Simulation summary

trigonal AgScHf2S6 [P-31m] | r²SCAN+rVV10 | bulk elastic modulus: 46 GPa
triclinic La5Th3Ge6 [P1], (100) facet | r²SCAN | surface formation energy: 1.10 J/m²
B20 RuGe [P213] | r²SCANh | formation enthalpy: -0.36 eV/atom
triclinic Rb4TiO4 [P-1] | r²SCANh | volume: 21.3 Å3/atom
cubic Li5Al3Se6Br2 [I-43m] | HSE | theoretical energy band gap: 4.40 eV
hexagonal Ti4SiN3 [P6_3/mmc] | r²SCAN | shear modulus G: 149 GPa | modulus of elasticity: 368 GPa
monoclinic TlLa11Mo12N36 [C2] | HSEsol | theoretical energy band gap: 2.56 eV
zinc-blende ruthenium carbide | r²SCAN+rVV10 | formation enthalpy: 0.38 eV/atom
monoclinic Sr5N3 [C2/m] | r²SCAN+rVV10 (remark: the magnetic order is undecided) | maximum local magnetic moment: 0.07 μ_B | magnetization: 0.03 T | abs((N_↑ − N_↓)/(N_↑ + N_↓)) at E_F: 1 %
tetragonal La12ThAl3N6 [P4/mmm] | r²SCAN | energy above the lowest-energy combination of other phases: 28 meV per atom | N(E_F): 0.47 per eV per atom
orthorhombic strontium peroxide [Pnma] | r²SCAN+rVV10 | density ρ: 4.45 g cm⁻³ | cohesive energy: 4.66 eV/atom; vs experimental value: SrO2 (I4/mmm): density 4.78 g/cm³
monoclinic RbK2PrV2O8 [C2/m] | r²SCAN (remark: 4f moments left out) | net magnetization: 0.00 Bohr magnetons per atom